DFT results

HfTa$_2$AlC$_4$ (P1), ordering with P1 symmetry, 50% of pairs unlike by DFT (PBEsol) => cell volume per atom 11.0 Å^3/atom
HfTiCo₂B₆ (#12), at 10 gigapascals by r2SCAN+SOC => DOS within ~0.4 eV of E$_F$ 0.219 states/eV per atom